Calculated properties

Compound	Space group	Theory	Result
NbVO4	Pmma	PBEsol+DMFT	largest lasting moment of a d shell in the paramagnet 1.878 μB; largest instantaneous moment of a d shell 2.157 μB
Pb3Mg4Ba4Ge	I4mm	PBEsol	volume 31.8 Å³ per atom